DFT results

Within LDA, Si4SeS3 (P1) (remark: doubtful: it includes the strain energy of another functional's geometry) is found to have an E_mix (ref. SiSe and SiS, both Cmc21) of 2.508 meV atom⁻¹.
Within PET-OMAD-S (machine-learned potential), ordered SiSe₀.₇₅S₀.₂₅ (P1, #1) (remark: doubtful: it includes the strain energy of another functional's geometry) is found to have an E_mix (ref. SiSe and SiS, both Cmc21) of 2.872 meV atom⁻¹.
Si2SeS (P1) was studied in LDA (remark: doubtful: it includes the strain energy of another functional's geometry), where its E_mix (ref. SiSe and SiS, both Cmc21) equals 0.936 meV atom⁻¹.